Calculated properties

AlAu2Mg (P63/mmc); PBE; lowest optical phonon at the zone centre (negative if imaginary): 38.46 cm⁻¹
BaAu2PbO4 (C2/m); PBE; lowest optical phonon at the zone centre (negative if imaginary): 45.36 cm⁻¹